monoclinic AuCuSe₂S₂ (space group P2₁/m), at 300 K; r²SCAN; κL along a 2.5 W/m·K; b-axis lattice thermal conductivity 5.7 W/m·K; lattice thermal conductivity along [001] 6.6 W/m·K
rhombohedral ordered Mg₀.₂₅Zn₀.₇₅CO₃ (space group R-3), at 300 K; r²SCAN; lattice thermal conductivity 4.8 W/m·K; lattice contribution to thermal conductivity in the isotopically pure limit 4.9 W/m·K; lattice thermal conductivity at a grain size of 100 nm 3.7 W/m·K; lattice contribution to the thermal diffusivity 1.8 mm²/s; constant-volume volumetric heat capacity ρc_v 2.74 MJ/(m³ K); heat-capacity-weighted anharmonic linewidth (% of frequency) 2.0